Computed values

At the a dielectric-dependent hybrid + SOC level, Ca0.5Pb0.5TiO3/KTa0.5Nb0.5O3 on KTa0.5Nb0.5O3(001) (remark: this method failed a lab check: barrier for electrons) shows a CBO (KTa<sub>0.5</sub>Nb<sub>0.5</sub>O<sub>3</sub> relative to Ca<sub>0.5</sub>Pb<sub>0.5</sub>TiO<sub>3</sub>) of -0.323 eV.
According to r2SCAN, a Ti<sub>3</sub>Pt/GaSb (110) Schottky contact has an interface energy of 0.41 J m-2.
According to r2SCAN, a-ZrO<sub>2</sub> with a crystalline Zr<sub>3</sub>HfC<sub>4</sub> metal gate, with 2 interfacial O atoms per nm² (remark: a learned potential made the glass; this method failed its lab check) has a Φ<sub>m</sub>,eff of 3.684 eV.
According to r2SCAN, a Ti<sub>2</sub>Pd<sub>3</sub>/AlGaN<sub>2</sub> (10-10) Schottky contact has an interface energy of 0.42 J m-2.
According to r2SCAN, a VSi<sub>2</sub>/Si (100) Schottky contact, with Se segregated at the interface has an interface energy of 1.57 J m-2.
According to r2SCAN+rVV10 with HSE06 band edges, CaNb<sub>2</sub>O<sub>4</sub> (100)/GaAs (110) has a VBO (CaNb<sub>2</sub>O<sub>4</sub> relative to GaAs) of 0.63 eV and a CBO (CaNb<sub>2</sub>O<sub>4</sub> relative to GaAs) of 1.42 eV.
At the r2SCAN+rVV10 level, InN (10-10) covered by Pt<sub>3</sub>Te<sub>4</sub> (0001) (remark: this method failed a lab check: work of separation) shows a work per unit area to separate the interface into two free surfaces of 0.87 J m-2.
According to r2SCAN+rVV10 with HSE06 band edges, Ba<sub>3</sub>GeO (010)/Lu<sub>2</sub>O<sub>3</sub> (100) has a VBO (Ba<sub>3</sub>GeO relative to Lu<sub>2</sub>O<sub>3</sub>) of 4.29 eV and a CBO (Ba<sub>3</sub>GeO relative to Lu<sub>2</sub>O<sub>3</sub>) of -0.84 eV.
At the r2SCAN+rVV10 with HSE06 band edges level, a PbBi<sub>2</sub>Te<sub>4</sub>/SnS<sub>2</sub> heterobilayer (remark: this method failed a lab check: barrier for holes) shows a VBO (SnS<sub>2</sub> relative to PbBi<sub>2</sub>Te<sub>4</sub>) of -1.633 eV.
At the HSE06 + SOC level, the interface of MgSSe (Se content 56.25%) with Zn<sub>0.5</sub>Cd<sub>0.125</sub>Mg<sub>0.375</sub>Se grown on InP(001) shows a CBO (Zn<sub>0.5</sub>Cd<sub>0.125</sub>Mg<sub>0.375</sub>Se relative to MgS<sub>0.4375</sub>Se<sub>0.5625</sub>) of -0.505 eV, a VBO (MgS<sub>0.4375</sub>Se<sub>0.5625</sub> relative to Zn<sub>0.5</sub>Cd<sub>0.125</sub>Mg<sub>0.375</sub>Se) of -0.752 eV, a calculated E<sub>g</sub>(MgS<sub>0.4375</sub>Se<sub>0.5625</sub>) of 3.729 eV and a calculated E<sub>g</sub>(Zn<sub>0.5</sub>Cd<sub>0.125</sub>Mg<sub>0.375</sub>Se) of 2.472 eV.
According to HSE06, substitutional P on the Si site at the 4H-SiC(0001)/SiO<sub>2</sub> interface (1.74 x 10^14 cm^-2) (remark: energies inside the oxide are probably several eV too high; an idealized interface; this method failed its lab check) has a relative energy of the dopant on a bulk-like Si site in 4H-SiC, referenced to the main interface site of 0.09 eV, an energy relative to the main interface site for a dopant substituting for Si in the 3rd atomic layer of 4H-SiC of 0.00 eV and an energy change on moving the impurity from the main interface site to the Si site in the bulk of SiO<sub>2</sub> of 2.62 eV.
At the r2SCAN level, HfIr3 on GaN(000-1) shows an interface energy of 1.64 J m-2.
According to r2SCAN+rVV10, GaO<sub>2</sub>H (100) covered by Ti<sub>2</sub>AlN (10-10) (remark: this method failed a lab check: work of separation) has a work per unit area to separate the interface into two free surfaces of 1.01 J m-2.
At the r2SCAN+rVV10 level, Au (001)/LaB<sub>6</sub> (111) (calcium hexaboride type) shows a reversible work per unit area to separate the interface into two free surfaces of 1.88 J m-2, a W<sub>ad</sub> (capped at 2γ_metal) of 1.88 J m-2, a contact angle of 69 deg and an interfacial separation of 1.81 Å.
At the r2SCAN+rVV10 level, TiO<sub>2</sub> (100) (P4<sub>2</sub>/mnm) covered by Ca<sub>4</sub>P<sub>2</sub>O (001) shows a work per unit area to separate the interface into two free surfaces of 0.99 J m-2, a shortest film–substrate distance of 2.22 Å and an interfacial dipole shift of -1.73 eV.
According to r2SCAN+rVV10 with HSE06 band edges, Li<sub>2</sub>AgSb (110)/SnO<sub>2</sub> (100) has a VBO (Li<sub>2</sub>AgSb relative to SnO<sub>2</sub>) of 3.82 eV and a CBO (Li<sub>2</sub>AgSb relative to SnO<sub>2</sub>) of 1.63 eV.